DFT results

formula & method & hole mass (harmonic mean over directions) [m_e] \\
\hline
aluminum nitride AlN & DFT (LDA) & 0.649 \\
cubic BP & DFT-PBE & 0.282 \\